First-principles data

Calculations on Zr6CuAl [I4/mmm] with r2SCAN meta-GGA yield a Zr–Al nearest-neighbor distance of 2.92 Å, a Zr–Cu nearest-neighbor distance of 2.92 Å and a minimum Zr–Zr interatomic distance of 3.18 Å.
Calculations on Li3Ca2MoO6 [C2/m] with r2SCAN+U yield a Mo–O nearest-neighbor distance of 1.98 Å, a Li–O nearest-neighbor distance of 2.00 Å and a Ca–O nearest-neighbor distance of 2.31 Å.
Calculations on Y2Sc4Ni3C3 [C2/c] with r2SCAN meta-GGA yield a Sc–C nearest-neighbor distance of 2.25 Å, an Y–C nearest-neighbor distance of 2.47 Å and a Sc–Ni nearest-neighbor distance of 2.64 Å.
Calculations on La3Zn3Ge2SbO14 [P321] with r2SCAN meta-GGA yield a Ge–O nearest-neighbor distance of 1.75 Å, a Zn–O nearest-neighbor distance of 1.91 Å, a Sb–O nearest-neighbor distance of 1.99 Å and a La–O nearest-neighbor distance of 2.38 Å.
Calculations on OsICl6 [C2/m] with r2SCAN+rVV10 yield an Os–Cl nearest-neighbor distance of 2.27 Å and an I–Cl nearest-neighbor distance of 2.58 Å.
Calculations on TiSe2I2 [P-1] with r2SCAN+rVV10 yield a minimum Se–Se interatomic distance of 2.30 Å, a Ti–Se nearest-neighbor distance of 2.59 Å and a Ti–I nearest-neighbor distance of 2.84 Å.
With r2SCAN meta-GGA, we obtain for LaTiNi2Ge2 [P-3m1] a Ni–Ge nearest-neighbor distance of 2.40 Å, a Ti–Ni nearest-neighbor distance of 2.60 Å and a La–Ge nearest-neighbor distance of 3.16 Å.
With r2SCAN+rVV10, we obtain for Y3InO [Ama2] an Y–O nearest-neighbor distance of 2.16 Å and an Y–In nearest-neighbor distance of 3.22 Å.
Calculations on LaMg8Sb6 [R-3] with r2SCAN+rVV10 yield a Mg–Sb nearest-neighbor distance of 2.81 Å and a La–Sb nearest-neighbor distance of 3.24 Å.
With r2SCAN+rVV10, we obtain for CsAgAmTe3 [Cmcm] an Ag–Te nearest-neighbor distance of 2.76 Å, an Am–Te nearest-neighbor distance of 3.07 Å and a Cs–Te nearest-neighbor distance of 3.79 Å.
Calculations on GdBi2AuO6 [P2/m] with r2SCAN meta-GGA yield an Au–O nearest-neighbor distance of 2.00 Å, a Bi–O nearest-neighbor distance of 2.22 Å and a Gd–O nearest-neighbor distance of 2.42 Å.
With r2SCAN+U, we obtain for MgMn6SiO12 [I4_1/acd] a Si–O nearest-neighbor distance of 1.62 Å, a Mn–O nearest-neighbor distance of 1.86 Å and a Mg–O nearest-neighbor distance of 2.13 Å.
With r2SCAN meta-GGA, we obtain for NdCoSi2 [Cmcm] a Co–Si nearest-neighbor distance of 2.25 Å and a Nd–Si nearest-neighbor distance of 3.08 Å.
Calculations on C22H24Eu2O16 [P-1] with r2SCAN+rVV10 yield a H–O nearest-neighbor distance of 0.98 Å, a H–C nearest-neighbor distance of 1.08 Å, a C–O nearest-neighbor distance of 1.25 Å, a minimum C–C interatomic distance of 1.39 Å and a Eu–O nearest-neighbor distance of 2.29 Å.
With r2SCAN+U, we obtain for GdFeGeO5 [Pbam] a Ge–O nearest-neighbor distance of 1.75 Å, a Fe–O nearest-neighbor distance of 1.98 Å and a Gd–O nearest-neighbor distance of 2.34 Å.
Calculations on LaAgGa2 [Pnma] with r2SCAN meta-GGA yield a minimum Ga–Ga interatomic distance of 2.68 Å, an Ag–Ga nearest-neighbor distance of 2.76 Å and a La–Ga nearest-neighbor distance of 3.11 Å.
Calculations on C11H14Cl3NO3 [P21] with r2SCAN+rVV10 yield a H–O nearest-neighbor distance of 0.98 Å, a H–N nearest-neighbor distance of 1.03 Å, a C–H nearest-neighbor distance of 1.08 Å, a C–O nearest-neighbor distance of 1.25 Å, a minimum C–C interatomic distance of 1.39 Å and a C–Cl nearest-neighbor distance of 1.77 Å.
Calculations on MgCoRhGa [F-43m] with r2SCAN meta-GGA yield a Co–Ga nearest-neighbor distance of 2.59 Å, a Mg–Co nearest-neighbor distance of 2.59 Å and a Mg–Rh nearest-neighbor distance of 2.59 Å.
With r2SCAN meta-GGA, we obtain for Cs2Cr2UO9(NO3)2 [P-1] a N–O nearest-neighbor distance of 1.21 Å, a Cr–O nearest-neighbor distance of 1.59 Å, a U–O nearest-neighbor distance of 1.77 Å and a Cs–O nearest-neighbor distance of 3.10 Å.
With r2SCAN+rVV10, we obtain for Tl6SI2Cl2 [C2/m] a Tl–S nearest-neighbor distance of 2.85 Å, a Tl–Cl nearest-neighbor distance of 3.03 Å and a Tl–I nearest-neighbor distance of 3.30 Å.
With r2SCAN meta-GGA, we obtain for ZrTiAl [Cmcm] a Ti–Al nearest-neighbor distance of 2.76 Å and a Zr–Ti nearest-neighbor distance of 2.92 Å.
With r2SCAN meta-GGA, we obtain for TaNi6In [P4/mmm] a minimum Ni–Ni interatomic distance of 2.54 Å, a Ta–Ni nearest-neighbor distance of 2.54 Å and a Ni–In nearest-neighbor distance of 2.59 Å.
Calculations on Au2ZnSb [R-3m] with r2SCAN meta-GGA yield an Au–Zn nearest-neighbor distance of 2.63 Å and an Au–Sb nearest-neighbor distance of 2.90 Å.
With r2SCAN meta-GGA, we obtain for Na4Pu3HfS8 [R-3m] a Hf–S nearest-neighbor distance of 2.60 Å, a Pu–S nearest-neighbor distance of 2.79 Å and a Na–S nearest-neighbor distance of 2.88 Å.